compound & functional & remark & result \\
\hline
dissociation of adsorbed CO into C* and O* on Ru(0001) & harmonic transition-state theory on optB88-vdW//rev-vdW-DF2 & the same calculation in rev-vdW-DF2 missed its lab check on barriers & lg(k$_{fwd}$/s⁻¹) at 200 °C -9.7; lg(k$_{fwd}$/s⁻¹) at 300 °C -5.9; lg(k$_{fwd}$/s⁻¹) at 400 °C -3.2; 300 °C reverse rate constant per site at unit coverages, log10(k/s⁻¹) -6.3; log10 γ at 300 °C, γ = reaction probability per gas-surface collision -4.6 \\
loss of one H atom from adsorbed CH$_{2}$OH to the surface, forming HCHO* and H*, on Si-terminated TaSi$_{2}$(10-12) & harmonic transition-state theory on rev-vdW-DF2 & this method missed its lab check on barriers & lg(k$_{fwd}$/s⁻¹) at 200 °C 6.7; lg(k$_{fwd}$/s⁻¹) at 300 °C 7.8; lg(k$_{fwd}$/s⁻¹) at 400 °C 8.5 \\
reaction SiBr* → Br* + Si* on Mo/Si-terminated tetragonal MoSi2(110) & harmonic transition-state theory on r2SCAN+rVV10//rev-vdW-DF2 & the same calculation in rev-vdW-DF2 missed its lab check on barriers & lg(k$_{fwd}$/s⁻¹) at 200 °C 11.6; lg(k$_{fwd}$/s⁻¹) at 300 °C 11.7; lg(k$_{fwd}$/s⁻¹) at 400 °C 11.8; 300 °C reverse rate constant per site at unit coverages, log10(k/s⁻¹) 7.4 \\
dissociation of adsorbed AlHF into adsorbed AlH and F on Ir(111) & harmonic transition-state theory on optB88-vdW//rev-vdW-DF2 & the same calculation in rev-vdW-DF2 missed its lab check on barriers; a bond is so stretched that an adsorbate may be little more than its pieces & lg(k$_{fwd}$/s⁻¹) at 200 °C -12.8; lg(k$_{fwd}$/s⁻¹) at 300 °C -8.4; lg(k$_{fwd}$/s⁻¹) at 400 °C -5.3 \\
HF(a) + O(a) → OH(a) + F(a) on Mo(321) & harmonic transition-state theory on r2SCAN+rVV10//rev-vdW-DF2 & the same calculation in rev-vdW-DF2 missed its lab check on barriers & log10 of the forward rate constant in s⁻¹ at 200 °C, per site at unit coverages 12.2; log10 of the forward rate constant in s⁻¹ at 300 °C, per site at unit coverages 12.1; log10 of the forward rate constant in s⁻¹ at 400 °C, per site at unit coverages 12.1; 300 °C reverse rate constant per site at unit coverages, log10(k/s⁻¹) -0.1 \\
formation of cyclo[C(CH$_{2}$CH$_{3}$)CH$_{2}$CH$_{2}$CHCH]* and H* from cyclo[C(CH$_{2}$CH$_{3}$)CH$_{2}$CH$_{2}$CH$_{2}$CH]* on the Ni(111) facet & harmonic transition-state theory on r2SCAN+rVV10//rev-vdW-DF2 & the same calculation in rev-vdW-DF2 missed its lab check on barriers & lg(k$_{fwd}$/s⁻¹) at 200 °C 9.9; lg(k$_{fwd}$/s⁻¹) at 300 °C 10.5; lg(k$_{fwd}$/s⁻¹) at 400 °C 10.9; 300 °C reverse rate constant per site at unit coverages, log10(k/s⁻¹) 7.7; log10 γ at 300 °C, γ = reaction probability per gas-surface collision 0.0 \\
bond cleavage in B2* to give 2 B* at the IrSi(011) surface terminated by Si atoms (Miller indices for b < a < c) & harmonic transition-state theory on r2SCAN+rVV10//rev-vdW-DF2 & the same calculation in rev-vdW-DF2 missed its lab check on barriers & lg(k$_{fwd}$/s⁻¹) at 200 °C -3.8; lg(k$_{fwd}$/s⁻¹) at 300 °C -0.9; lg(k$_{fwd}$/s⁻¹) at 400 °C 1.2; 300 °C reverse rate constant per site at unit coverages, log10(k/s⁻¹) 9.5 \\
the reaction H2O* + O* → 2 OH* on Si-terminated C54-TiSi2(111) & harmonic transition-state theory on RPBE//rev-vdW-DF2 & - & log10 of the forward rate constant in s⁻¹ at 200 °C, per site at unit coverages 11.3; log10 of the forward rate constant in s⁻¹ at 300 °C, per site at unit coverages 11.3; log10 of the forward rate constant in s⁻¹ at 400 °C, per site at unit coverages 11.4; 300 °C reverse rate constant per site at unit coverages, log10(k/s⁻¹) 10.5 \\